Calculations on InVO2 (#166) with DFT-PBEsol (remark: without LO-TO splitting) yield a top zone-centre optical mode of 486 cm-1.
With HSE06+D3(BJ), we obtain for Zr2SnSe3S3 (#1) a calculated Eg (direct) of 0.990 eV and a direction-averaged hole mass mh (harmonic mean) of 0.490 mₑ.
With B3PW91, we obtain for Ga2Te3 (#44) a calculated band gap Eg of 1.34 eV. Experimentally, Ga2Te3 (F-43m) has a band gap of 1.1 eV (298 K).
With MACE-MPA-0 (machine-learned potential), we obtain for In3Ga2P3Bi2 (#160) an atomic volume of 28.6 Å³ per atom.
With optB88-vdW, we obtain for RuWNbC3 (#8) an electronic density of states near the Fermi level (within about 0.2 eV) of 0.308 states/eV per atom.
Calculations on RhAu3 (#221) with PET-OMat-S (machine-learned potential) yield a speed of sound (longitudinal, polycrystalline) of 3.278 km/s, a speed of sound (shear waves, polycrystal) of 1.139 km/s and a ΘD (elastic) of 150.2 K.
Calculations on Cd6SSe2Te3 (#156) with DFT (r2SCAN) yield a ΔEf of -0.64 eV per atom.
With rev-vdW-DF2, we obtain for SnZrS2Te2 (Cm) an atomic volume of 28.5 Å³ per atom.
With rVV10, we obtain for AlInP2 (#122) (-1.5% biaxial strain in the (001) plane) an energy relative to the unstrained structure of 3.508 meV atom⁻¹ and a mean in-plane stress (negative in compression) of -1.617 GPa.
Calculations on AlCuMg (#107) with DFT (r2SCAN) yield a ΔEf of -0.09 eV per atom.
Calculations on PbCaAgLiBr6 (#146) with DFT-PBEsol yield a static dielectric constant κ of 11.5.
Calculations on CsCl-type AlRh (-2% biaxial strain in the (111) plane) with DFT-PBEsol (remark: without LO-TO splitting) yield a top zone-centre optical mode of 322 cm-1.
With TM, we obtain for Ba2AuSb (Fm-3m) (+4.5% biaxial strain in the (001) plane) an energy relative to the unstrained structure of 30.77 meV atom⁻¹ and a mean in-plane stress (negative in compression) of 3.157 GPa.
Calculations on Ti3Ta2N5 (#187) with DFT (r2SCAN) yield a calculated band gap Eg of 0.00 eV.
With DFT (r2SCAN), we obtain for SnAg4Ni (#12) a frequency of the lowest Γ-point optical mode (negative values denote imaginary frequencies) of 52.35 cm-1.
Calculations on In4N3Sb (R3m) with SCAN yield an electronic density of states near the Fermi level (within about 0.2 eV) of 0.180 states/eV per atom.
With DFT (r2SCAN), we obtain for Al2SrO4 (#62) (at 2.5 GPa) a frequency of the lowest Γ-point optical mode (negative values denote imaginary frequencies) of 107.7 cm-1, an average electronic part of the relative permittivity of 3.404 and a mean long-wavelength refractive index of 1.845. In experiments on Al2SrO4 (P21) at ambient pressure, the refractive index is 1.663 (at 589 nm, greatest principal value).
With DFT (r2SCAN), we obtain for Mg2HgZnTe4 (Pmm2) (+1.6% biaxial strain in the (100) plane, other dimensions held) (remark: without LO-TO splitting) a top zone-centre optical mode of 252 cm-1.
Calculations on CuTi5 (#123) with hybrid DFT (HSE06) yield a calculated band gap Eg of 0.00 eV.
With HISS, we obtain for NbYN2 (#194) (+1.5% biaxial strain in the (0001) plane) a calculated Eg (direct) of 1.010 eV, an energy relative to the unstrained structure of 9.668 meV atom⁻¹ and a mean in-plane stress (negative in compression) of 8.481 GPa.
With hybrid DFT (HSE06), we obtain for ZnCuIrSr (#160) a frequency of the lowest Γ-point optical mode (negative values denote imaginary frequencies) of 65.82 cm-1.
With hybrid DFT (HSE06), we obtain for MgHgS2 (R-3m) (at 4 GPa) a cell parameter a of 3.815 Å, a cell length c of 21.34 Å, a mass density of 5.353 g/cm³, an avg. NN distance rNN of 2.356 Å, a d_min(S–first shell) of 2.295 Å and a largest S–ligand distance in the first coordination shell of 2.539 Å.
With DFT-PBEsol, we obtain for CuPt2Nb (#47) (on the lattice of WPt2Cu) a frequency of the lowest Γ-point optical mode (negative values denote imaginary frequencies) of 102.3 cm-1.
Calculations on SnPbZnSe3 (#156) with PET-MAD-S 1.6 (machine-learned potential) (remark: doubtful: it relaxed to a cell whose proportions differ from the given one's by over 8%) yield an atomic volume of 27.3 Å³ per atom.